Within r²SCAN+rVV10, rhombohedral Sc7CBr12(13-41) (R3) (top layer 3 Br (out of CBr12), then 3 Sc, CBr9 (out of CBr12) and 3 Sc, from the bulk band edges) is found to have a VBM depth below vacuum of 4.43 eV.
Within r²SCAN, the (001) surface of Ba2Cu3VS6 (C2/c) (ending in Cu over S, from the bulk band edges) is found to have a CBM depth below vacuum of 3.66 eV.
Within RPA+ on HSE06's orbitals, N migration by the vacancy mechanism in HfO2 (polar orthorhombic, on O's site, paired with a vacancy of O, charge +1) (remark: this method missed its lab check) is found to have an E_mig for diffusion along [0 0 1] of 1.31 eV.
The point defect La_{Ca} in double perovskite Sr2CaMoO6 was studied in r²SCAN with HSE06 band edges (remark: further charges may be stable), where its (+/2+) CTL above the VBM equals 0.82 eV, its (+/2+) CTL below the CBM equals 2.97 eV, its (0/+) CTL above the VBM equals 3.25 eV and its (0/+) CTL below the CBM equals 0.53 eV.
Nd on the Ag site in delafossite GaAgO₂ (R-3m) (reservoirs: phases into which the host would decompose) was studied in r²SCAN with HSE06 band edges (remark: further charges may be stable), where its defect formation energy E^f for a mid-gap Fermi level equals 4.36 eV.
monoclinic Y2Mo4O15(010) (P2_1/c) (top layer O, then O, O, Mo, O and O, from the bulk band edges) was studied in r²SCAN, where its VBM depth below vacuum equals 8.98 eV.
Within PBE0, the N_{O}–V_{O} complex in rock salt magnesium oxide is found to have a pair binding energy (> 0 is attractive) for (N_{O}–V_{O})^2+ formed from N_{O}^0 + V_{O}^2+ of 0.27 eV, a pair binding energy (> 0 is attractive) for (N_{O}–V_{O})^+ formed from N_{O}^- + V_{O}^2+ of 1.21 eV, a pair binding energy (> 0 is attractive) for (N_{O}–V_{O})^0 formed from N_{O}^- + V_{O}^+ of 0.61 eV and a pair binding energy (> 0 is attractive) for (N_{O}–V_{O})^- formed from N_{O}^- + V_{O}^0 of 0.06 eV.
tetragonal ordered LaIn0.5Ga0.5(102) (P4/mmm) (top layer La2InGa, then La2InGa) was studied in r²SCAN, where its γ_surf equals 0.78 J/m2.
monoclinic Ca3YV4O12(010) (Pm) (top layer Ca2O2, then 2 O and, on the other side, top layer 2 O, then 2 V) was studied in r²SCAN, where its mean E_surf equals 1.30 J/m2 and its mean direction-averaged surface stress (tensile positive) equals 1.2 N/m.
Within HSE, the P_{Ge}–V_{Ge} complex in zinc blende Si0.5Ge0.5 (F-43m) (ordered arrangement of the alloy atoms) (remark: P_Ge–v_Ge(+1) can rearrange into a lower defect; P_Ge–v_Ge can rearrange into a lower defect; shallow levels aren't counted) is found to have a maximum stable defect charge q of 1 e.
monoclinic chromyl fluoride(10-1) (P2_1/c) (top layer O, then F) was studied in r²SCAN+rVV10, where its isotropic part of the surface stress tensor (positive for tension) equals -0.1 N/m.
Within r²SCAN, a (010)-oriented surface of monoclinic BaVO2(AsO4) (P2_1/c) (top layer O, then Ba) is found to have a γ_surf of 0.57 J/m2.
Within r²SCAN+rVV10, a self-trapped electron in 1T-platinum disulfide (remark: no self-trapped carrier was found) is found to have a trapping energy of 0.00 eV.
The P_{Si}–O_{i} complex in silicon-I was studied in HSE, where its pair binding energy (> 0 is attractive) for (P_{Si}–O_{i})^+ formed from P_{Si}^+ + O_{i}^0 equals 0.23 eV.
Pd migration by the interstitial mechanism in SiC (3C, charge +1, unpaired electrons: 1) was studied in r²SCAN (remark: this method missed its lab check), where its migration energy barrier for 3D percolation equals 1.50 eV.
Within r²SCAN+rVV10, tetragonal BaMnBiF(103) (P4/nmm) (top layer Ba, then MnBiF) is found to have an isotropic part of the surface stress tensor (positive for tension) of 0.0 N/m.
rhombohedral Ca2YSbO6(01-12) (R-3) (top layer O, then O and YSb, from the bulk band edges) was studied in r²SCAN, where its VBM depth below vacuum equals 6.01 eV.
triclinic C16H20Cl2FeMnN6O2(10-1) (P-1) (top layer 3 H, then H) was studied in r²SCAN+rVV10, where its Mn magnetic moment (topmost sites, within atomic spheres) equals 4.26 μB.
The point defect C_{O} in anticotunnite lithium oxide (growth conditions giving the lowest defect formation energy) was studied in r²SCAN with HSE06 band edges (remark: further charges may be stable), where its formation energy at the VBM for charge state +4 equals -4.22 eV, its formation energy at the VBM for charge state +3 equals -2.26 eV, its formation energy at the VBM for charge state +2 equals -0.97 eV, its formation energy at the VBM for charge state +1 equals 1.96 eV, its formation energy at the VBM for charge state 0 equals 3.67 eV and its formation energy at the VBM for charge state -1 equals 7.40 eV.
Within HSE, tetragonal LiTcO2F4 (P-42_1m) is found to have a calculated electronic band gap of a single layer of 4.22 eV.
orthorhombic BaNd2NiO5(100) (Immm) (top layer BaNd2NiO5, then BaNd2NiO5) was studied in r²SCAN+U (remark: 4f moments left out), where its Ni magnetic moment (topmost sites, within atomic spheres) equals 1.61 μB.
Within r²SCAN with HSE06 band edges, the point defect Be_{B} in monoclinic lanthanum borate is found to have a ZPL energy for electron capture by the 0 charge state of 5.23 eV, a lattice reorganization energy λ (e⁻ capture, initial q = 0) of 1.53 eV, an average phonon energy for electron capture in charge state 0 of 63 meV, a lower bound on the Huang–Rhys factor S for electron capture in charge state 0 of 24.3, a classical NMP barrier (e⁻ capture, initial charge state 0) of 2.25 eV and a photoluminescence peak energy for radiative recombination of a conduction-band electron with the defect in charge state 0 of 3.70 eV.
Within r²SCAN, the (110) surface of Cd3BeS4 (I-42m) (ending in CdBeS2 over S, from the bulk band edges) is found to have a VBM depth below vacuum of 6.44 eV.
Within r²SCAN, monoclinic Sr2InTaO6(11-1) (C2/m) (top layer Sr2O2, then O and, on the other side, top layer O, then InTaO2) is found to have a mean E_surf of 1.24 J/m2, an E_SS − E_V (filled surface states) of 0.60 eV, an empty surface state depth below E_C of 0.83 eV and a mean direction-averaged surface stress (tensile positive) of 1.5 N/m.
Within r²SCAN, the (11-1) surface of Zn2Si2As3P (C2) (ending in SiAs over ZnAs, from the bulk band edges) is found to have a CBM depth below vacuum of 3.88 eV.
Within DD-RSH-CAM, the point defect Li_{Hg} in monoclinic ordered Hg0.5Cd0.5O (C2/m) (remark: The perfect crystal gains by a distortion that a defect or a carrier set off in another calculation, so it is probably unstable at 0 K, and these numbers are for the undistorted form) is found to have a (2+/3+) CTL above the VBM of 0.76 eV, a (2+/3+) CTL below the CBM of 2.13 eV, a (−/0) CTL above the VBM of 1.92 eV and a (−/0) CTL below the CBM of 0.96 eV.
Within r²SCAN, the (100) surface of pyrite-type GeN2 (Pa-3) (ending in N over Ge) is found to have a γ_surf of 1.89 J/m2.
The F_{i}–H_{i} complex in α-calcium fluoride was studied in r²SCAN, where its (0/+) CTL above the VBM equals -0.29 eV and its (2−/0) CTL above the VBM equals 5.78 eV.
In vacancy in InAl3P4 (P-43m) was studied in HSE, where its (3−/2−) CTL above the VBM equals 1.74 eV and its (3−/2−) CTL below the CBM equals 0.67 eV.
cubic Ca6SnO8(100) (Fm-3m) (top layer Ca2SnO4, then O, from the bulk band edges) was studied in HSE, where its CBM depth below vacuum equals 0.98 eV.
Within r²SCAN+rVV10, the neutral point defect V_{H} in monoclinic C9H17NO6 (P2_1) (Wyckoff position 2a at (0.38, 0.03, 0.48), H-rich limit) is found to have a ΔE_f of 1.63 eV.
The point defect H_{i} in cubic Zn4P6N12S (I-43m) (growth conditions giving the lowest defect formation energy) was studied in r²SCAN with HSE06 band edges, where its formation energy at the VBM for charge state +1 equals -1.05 eV, its formation energy at the VBM for charge state 0 equals 3.18 eV and its formation energy at the VBM for charge state -1 equals 6.49 eV.